| Compound | Space group | Functional | Result |
|---|---|---|---|
| ordered Sc0.5Ga0.5N | #26 | r²SCAN | calculated min. direct gap 3.01 eV |
| BaY2SnSe6 | #189 | r²SCAN | mass per unit volume 4.51 g cm⁻³; E_hull (compound itself excluded from the hull) 233 meV/atom; atomisation energy per atom 4.39 eV per atom |